DFT results

Crystal  Symmetry  Case  Method  Remark  Result
delta-Ni2Al3  -  (0001) top surface, current along [11-20], single crystal with fully diffuse surfaces  r2SCAN + a Boltzmann size-effect model  not checked against measurements; its bulk resistivity comes from a calculation that missed its lab check  square-wire resistivity at 295 K (5 nm wide) 26.2 μΩ cm; square-wire resistivity at 295 K (10 nm wide) 15.5 μΩ cm; square-wire resistivity at 295 K (20 nm wide) 9.95 μΩ cm
amorphous oxide with a metal composition of In:Ga:Zn = 5:1:6  -  H atom (neighbours In at 1.71 Å (which has 3 O), In at 2.25 Å (5 O), In at 2.45 Å (5 O); nearest O at 2.37 and 2.60 Å) at an O vacancy holding one H (charge +1; as H on metal; the missing O was bonded to 4 In; nearest metals In at 1.9 Å, In at 2.3 Å, In at 2.3 Å, In at 2.4 Å and In at 3.8 Å)  HSE06 on r2SCAN geometries  such values missed their lab check, which had only other elements; a learned potential made the glass  quadrupole coupling C_Q of ²H 0.064 MHz; field-gradient asymmetry η 0.15
amorphous oxide with a metal composition of In:Ga:Zn = 10:1:1  -  O atom (bonded to 3 In; 3.11 Å from the defect) at an O vacancy holding two H (charge +2; as one H on metal and a hydroxyl; the missing O was bonded to 3 In and 1 Zn; nearest metals In at 1.9 Å, In at 2.3 Å, Zn at 2.6 Å, In at 2.8 Å and In at 3.4 Å)  LAK on r2SCAN geometries  such values missed their lab check; a learned potential made the glass  quadrupole coupling C_Q of ¹⁷O -3.46 MHz
decomposition of chemisorbed or physisorbed CH3N to surface-bound CH3 and N on Co/Si-terminated CoSi(100)  -  -  r2SCAN+rVV10//rev-vdW-DF2  the same calculation in rev-vdW-DF2 missed its lab check; the slab's lower magnetic state isn't used  activation barrier from the adsorbed reactant 1.57 eV
gas-phase ion-pair formation e⁻ + SnCl2(OMe) → SnCl(OMe)⁺ + Cl⁻ + e⁻  -  -  r2SCAN-D4//ωB97X-D3(BJ)  not checked against measurements  thermochemical threshold energy at 0 K 7.60 eV
reaction Sc(CH3NC(CH3)NCH2)(Me-amd)2* → Sc(Me-amd)2* + CH3NC(CH3)NCH2* on Al/Sc-terminated Al3Sc(111)  -  Me-amd: N,N'-dimethylacetamidinate  rev-vdW-DF2  this method puts whole depositions too far uphill  reaction energy (each species adsorbed separately) -0.30 eV
gaseous SiCl2(AsH3)  -  name: (arsine)dichlorosilicon  ωB97M-V without VV10//ωB97X-D3(BJ)  not checked against measurements  mean static electronic polarizability 14.5 Å³
TS for inward diffusion of C at Si-terminated PtSi(011)  -  axes b < a < c, 1.3 C atoms/nm², between its most stable site up to 2.37 Å deep and that 2.37 to 4.73 Å deep  rev-vdW-DF2  -  vibrational frequency of C in the fixed host (lower of two modes across the path) 515 cm⁻¹; vibrational frequency of C in the fixed host (higher of two modes across the path) 733 cm⁻¹
oxygen at the coincidence-lattice interface of molybdenum (110) with the (0001) face of β-phase Si3N4  -  one solute atom per 1.05 nm², matched at 15:2 surface cells, rotated by 19.5°, Si3N4 strained by 3.6% and 1.5%  PBEsol  the same calculation in r2SCAN missed its lab check; an idealized interface, with no sites tried inside the Si3N4; the fracture surfaces are metastable; includes a transfer of charge that parted faces wouldn't have  Rice-Wang change in the work of separation per solute atom (negative if embrittling) (solute on the Si3N4 fracture surface) 1.98 eV
monoclinic IGZO  P2/m  Si-Zn pair (Si(Ga)–Zn(Ga)), Ga and Zn ordered in rows, charge +1, spin 1/2, about C1 symmetry, nucleus: Zn with 5 O at 1.95 to 2.17 Å, part of the defect, 2.15 Å from the atom with the most spin  HSE06  -  net spin on the atom (in its Voronoi cell) -0.004 electrons; net s spin on the atom (in its PAW sphere) -0.002 electrons; net p spin on the atom (in its PAW sphere) -0.004 electrons; net d spin on the atom (in its PAW sphere) 0.003 electrons
cassiterite (tin dioxide)  -  substitutional Ga impurity at the Sn site, charge -1, no free-carrier scattering, 1e20 defects/cm³  PBEsol (partly with r2SCAN force constants) + T-matrix and Boltzmann transport  the same calculation in r2SCAN missed its lab check on dopants that give free carriers  mean phonon-defect scattering rate from the mass change alone (1.5 THz) 0.16 ns⁻¹; mean phonon-defect scattering rate from the mass change alone (2 THz) 0.58 ns⁻¹; mean phonon-defect scattering rate from the mass change alone (3 THz) 5.0 ns⁻¹; mean phonon-defect scattering rate from the mass change alone (4 THz) 20 ns⁻¹; mean phonon-defect scattering rate from the mass change alone (6 THz) 20 ns⁻¹; mean phonon-defect scattering rate from the mass change alone (8 THz) 34 ns⁻¹
one Si atom in Pd(100) (substitutional site, top surface layer)  -  -  BEEF-vdW on rescaled rev-vdW-DF2 geometries  the same calculation in rev-vdW-DF2 missed its lab check on pure metals  substitution energy (Si taken from solid Si, Pd returned to solid Pd) -2.11 eV; segregation energy (from the like site 3.9 Å deep, negative if this site is favored) -0.31 eV
reaction Al(CH3)(Cp)* → Al(Cp)* + CH3* on Al-terminated γ-TiAl(110)  -  -  r2SCAN+rVV10//rev-vdW-DF2  this method puts whole depositions too far uphill; the slab's lower magnetic state isn't used  reaction energy (each species adsorbed separately) 0.02 eV
polar o-ZrO2 with 3.12% of the cations replaced by Mg and 1.56% of the O sites left vacant as compensation  -  (001) film at -3% biaxial strain, one quasi-random Zr31MgO63 cell, single domain, axis 1 the long one and 3 along the polarization as counted from fluorite  PBEsol  not checked against measurements  elastic constant C11 430 GPa; elastic constant C22 366 GPa; elastic constant C33 405 GPa; elastic constant C23 158 GPa; elastic constant C13 142 GPa; elastic constant C12 212 GPa
an adlayer of NO on Ru(10-11)  -  0.93 nm² cell  r2SCAN+rVV10//rev-vdW-DF2  a forced packing, past saturation  mean adsorption energy per adsorbate (negative if bound) (16.2 per nm²) -2.15 eV
silicon  -  Ru on a lattice site, neutral, 1e20 defects/cm³  r2SCAN + T-matrix and Boltzmann transport  this method missed its lab check  mean phonon-defect scattering rate from the force-constant change alone (1 THz) 0.016 ns⁻¹; mean phonon-defect scattering rate from the force-constant change alone (1.5 THz) 0.083 ns⁻¹; mean phonon-defect scattering rate from the force-constant change alone (2 THz) 0.27 ns⁻¹; mean phonon-defect scattering rate from the force-constant change alone (3 THz) 2.5 ns⁻¹; mean phonon-defect scattering rate from the force-constant change alone (4 THz) 48 ns⁻¹; mean phonon-defect scattering rate from the force-constant change alone (6 THz) 59 ns⁻¹
hydroxylated (-111) face of monoclinic-phase HfO2 bearing 2.3 terminal and 2.3 bridging OH groups per square nanometer  -  surface Hf atom (bonded to 6 O, and to N of the adsorbate; 1.6 Å below the adsorbate-free surface's top heavy atom) beside intact adsorbed (3-aminopropyl)triethoxysilane, coverage 0.76 per nm²  r2SCAN on r2SCAN+rVV10 geometries  partly dissociated, with a bond stretched by over 18%; a bond of the surface opens  Bader charge of Hf (ground state) 2.66 e; Bader charge of Hf (with the core hole, counting its charge) 2.79 e
the aqueous oxidation of the Si-Si bond of SiH2(SiH3)-SiH3 (a cluster model of silicon) by Br2  -  3 further explicit waters, etchant at 1 mol/L, one-step oxidation  ωB97M-V/SMD//B3LYP-D4  this method missed its lab check; a lower path may exist  Gibbs energy barrier at 25 °C (largest rise from the reactants or any minimum reached first) 88.9 kJ/mol; log10 of the Eyring rate per bond in s⁻¹ (25 °C, 1 mol/L of etchant) -2.8; log10 of the second-order Eyring rate constant per bond in L mol⁻¹ s⁻¹ (25 °C, dilute limit) -2.8
single Cu adatom on clean InP(110)  -  -  rev-vdW-DF2  the same calculation in r2SCAN+rVV10 missed its lab check on barriers  hopping diffusion barrier in the easiest direction 0.268 eV; hopping diffusion barrier in the second easiest direction 0.821 eV
aluminum nitride  -  B-vacancy pair (B(Al)–Va(Al)), charge 0, spin 3/2, about C1 symmetry, nucleus: N with 3 Al at 1.86 to 1.88 Å, 3.76 Å from the atom with the most spin  DD-PBE0 on HSE06 geometries  -  isotropic ¹⁴N hyperfine coupling a 10.0 MHz; axial ¹⁴N hyperfine coupling b (A∥ = a + 2b) 10.5 MHz; quadrupole coupling eQVzz/h of ¹⁴N 4.57 MHz; net spin on the atom (in its Voronoi cell) 0.683 electrons
cubic tungsten  Im-3m  freestanding 0.9-nm-thick (110)-oriented thin film, 4 atomic layers  RPBE on rescaled r2SCAN geometries  not checked against measurements  excess energy over the bulk crystal (0 K) 0.699 eV/atom; excess energy per nominal surface area (0 K) 3.10 J/m²
gaseous RuF5⁺  -  triplet, cation of: ruthenium pentafluoride  ωB97X-D3(BJ)  -  shortest Ru-F distance (center to ligand) 1.734 Å; longest Ru-F distance (center to ligand) 1.800 Å; smallest F-Ru-F angle 90 degrees; largest F-Ru-F angle 180 degrees
gallium phosphide  -  substitutional Y impurity at the Ga site, neutral, 1e20 defects/cm³  PBEsol (partly with r2SCAN force constants) + T-matrix and Boltzmann transport  the same calculation in r2SCAN missed its lab check; from a small supercell, whose images affect the defect strongly  mean phonon-defect scattering rate (0.5 THz) 0.085 ns⁻¹; mean phonon-defect scattering rate (1 THz) 2.1 ns⁻¹; mean phonon-defect scattering rate (1.5 THz) 83 ns⁻¹; mean phonon-defect scattering rate (2 THz) 92 ns⁻¹; mean phonon-defect scattering rate (3 THz) 63 ns⁻¹
O at the coincidence interface of Ru(0001) with TiN(001)  -  most stable interstitial site, one solute atom per 1.01 nm², matched at 16:11 surface cells, rotated by 4.3°, TiN strained by 3.1% and -0.2%  r2SCAN  not checked against measurements; an idealized interface, with no sites tried inside the TiN  segregation energy from an interstitial site in bulk Ru (negative if bound) -2.09 eV